{"compound": "NaCd4P3", "space_group": "R-3m, No. 166", "method": "PBEsol+D3(BJ)", "remark": "doubtful: the gap is so narrow that the bands may be crossed or inverted", "calculated smallest direct gap [eV]": 0.035}
{"compound": "Sr2LuWO6", "space_group": "C2/m, No. 12", "system": "neutral Sr interstitial (Sr_i), 30-atom cell", "method": "AM05", "N(E) within ~0.4 eV of E_F [states/eV per atom]": 0.393}
{"compound": "MnFe2Ni", "space_group": "R-3m", "method": "HSE06 hybrid DFT", "N(E) within ~0.2 eV of E_F [states/eV per atom]": 0.407, "spin polarization ratio near the Fermi energy [%]": -49.57, "largest local magnetic moment (spin contribution) [μB]": 3.370}
{"compound": "Ba2Mg6Ge3", "space_group": "P31m, No. 157", "system": "Si atom occupying a Ge lattice site (Si_Ge), 1 in 9", "method": "r²SCAN+SOC", "remark": "doubtful: it includes the strain energy of another functional's geometry", "substitution energy [eV]": 0.5}
{"compound": "zirconium ditelluride(010)", "space_group": "C2/m, No. 12", "system": "7.7 Å film", "method": "HSE06 hybrid DFT", "remark": "doubtful: this k-mesh is coarse for a metal", "work function [eV]": 5.1}
{"compound": "NiCu", "system": "film with its surfaces parallel to the (001) planes, about 12 Å thick", "method": "DFT (PBEsol)", "unit-cell edge length a [angstrom]": 3.520, "average nearest-neighbor distance [angstrom]": 2.445, "distance between the outermost atomic planes [angstrom]": 10.46}
{"compound": "Mn5NiS8", "space_group": "I-4m2, No. 119", "system": "Cu atom occupying a Mn lattice site (Cu_Mn) (4-fold site), 1 in 10", "method": "r2SCAN meta-GGA", "N(E) within ~0.4 eV of E_F [states/eV per atom]": 0.391, "spin polarization ratio near the Fermi energy [%]": 93.26, "total spin magnetic moment of the cell [μB]": 22, "largest local magnetic moment (spin contribution) [μB]": 4.022}
{"compound": "Fe2Pt", "space_group": "Fd-3m, No. 227", "system": "neutral Fe antisite on the Pt site (Fe_Pt), 24-atom cell, Pt-rich", "method": "optB88-vdW", "remark": "doubtful: it includes the strain energy of another functional's geometry", "E_form [eV]": 1.0}
{"compound": "Y2LuAlO6", "space_group": "R-3, No. 148", "system": "neutral H interstitial (H_i), 30-atom cell", "method": "r²SCAN+D3(BJ)-ATM", "total spin magnetic moment of the cell [μB]": 1, "largest local magnetic moment (spin contribution) [μB]": 0.155}
{"compound": "gadolinium vanadate", "space_group": "I41/amd, No. 141", "system": "C atom occupying an O lattice site (C_O), 1 in 24", "method": "r2SCAN meta-GGA", "total spin magnetic moment of the cell [μB]": 44, "largest local magnetic moment (spin contribution) [μB]": 6.961}
{"compound": "Sc3Pd2In4", "space_group": "P-6, No. 174", "system": "neutral Sc antisite on the In site (Sc_In) (9-fold site), 27-atom cell", "method": "HSE06 hybrid DFT", "N(E) within ~0.4 eV of E_F [states/eV per atom]": 0.379}
{"compound": "Cu2HgSiSeTe3(010)", "space_group": "Cm, No. 8", "system": "4.3 Å film", "method": "HSEsol", "remark": "doubtful: the cells may differ in a second way, such as a distortion that only some of them made, so their differences needn't come from the stated change", "calculated smallest direct gap [eV]": 1.804}
{"compound": "LaScSe2", "system": "film with its surfaces parallel to the (11-20) planes, about 12 Å thick (on the ordered crystal's own axes), with Y for the outermost La", "method": "DFT (PBEsol)", "work function [eV]": 3.0}
{"compound": "Sc3Hf2NbN6", "space_group": "C2/m, No. 12", "method": "SevenNet-l3i5 (machine-learned potential)", "min. optical phonon freq. at Γ (imag. as negative) [cm-1]": 122.5}
{"compound": "TaNbMnB4", "space_group": "Imm2, No. 44", "method": "DFT (PBEsol)", "cell volume per atom [Å3/atom]": 9}
{"compound": "Mg3Zn4O7", "space_group": "C2", "system": "neutral Mg vacancy (site 2 of 2), 28-atom cell", "method": "HSE06 hybrid DFT", "calculated max. energy gap near E_F [eV]": 2.245, "calculated energy separation between the highest filled and lowest empty states [eV]": 0.360, "total spin magnetic moment of the cell [μB]": 2, "largest local magnetic moment (spin contribution) [μB]": 0.630}
{"compound": "TiNb", "space_group": "I4/mmm, No. 139", "method": "DFT (PBEsol)", "cell volume per atom [Å3/atom]": 17}
{"compound": "Hf2Mo3Si4", "space_group": "P21/c, No. 14", "method": "HSE06 hybrid DFT", "remark": "doubtful: it includes the strain energy of another functional's geometry", "heat of formation [eV per atom]": -0.7}
{"compound": "monoclinic calcium carbide-III", "system": "Si atom occupying a C lattice site (Si_C) (4-fold site), 1 in 48", "method": "r2SCAN meta-GGA", "calculated max. energy gap near E_F [eV]": 1.370, "calculated energy separation between the highest filled and lowest empty states [eV]": 1.370}
{"compound": "Ta12MoW5", "space_group": "Cm", "system": "middle pair", "method": "HSE03", "N(E) within ~0.4 eV of E_F [states/eV per atom]": 0.846}
{"compound": "Ba2Pd5B4", "space_group": "C2/m, No. 12", "method": "r2SCAN meta-GGA", "N(E) within ~0.4 eV of E_F [states/eV per atom]": 0.261}
{"compound": "SiAsS", "system": "neutral As antisite on the S site (As_S) in a sheet, 36-atom cell", "method": "HSE06 hybrid DFT", "distance between the outermost atomic planes [angstrom]": 3.087, "average outward relaxation of the first-neighbor shell around the defect [angstrom]": -0.029, "max. displacement of host atoms [angstrom]": 0.108}
{"compound": "Ga8AsSb7", "space_group": "Amm2", "system": "neutral As-on-Sb antisite (site 3 of 4), 32-atom cell, from the pure elements", "method": "r2SCAN meta-GGA", "E_form [eV]": -0.3}
{"compound": "YBiO3", "space_group": "C2/c, No. 15", "system": "Pb atom occupying a Bi lattice site (Pb_Bi), 1 in 8", "method": "HSE06 hybrid DFT", "unit-cell edge length a [angstrom]": 10.43, "lattice parameter b [angstrom]": 6.255, "cell length c [angstrom]": 10.63, "average distance from the dopant site to its 3 nearest neighbors [angstrom]": 2.194, "volumetric strain based on volume per atom [%]": -0.317}